Na2HgSe2 (I4/mmm), neutral Hg-on-Se antisite, 25-atom cell by PBEsol => largest shift of a host atom 0.385 Å
Cu3SiY2 (Fmmm), neutral vacancy on the Cu sublattice (site 1 of 2), 36-atom cell, from the pure elements by PET-MAD-S 1.6 (machine-learned potential) => formation energy 0.9 eV